Q: What does HSE06@PBE give for BiSbO4 (bismuth antimonate) (Cmmm) (-0.8% (001) biaxial strain)?
A: The calculated band gap is 1.9 eV.

Task: estimate the PBEsol result for GaAl2As2Bi (P3m1) (fixed GaAl2As2Sb cell).
Answer: calculated band gap 0.0 eV

Task: estimate the GW (G₀W₀@PBE) result for ilmenite-type ZnSiO3 (R-3).
Answer: calculated band gap 6.1 eV

Task: estimate the PBE result for LiRuF6 (R-3).
Answer: calculated band gap 1.2 eV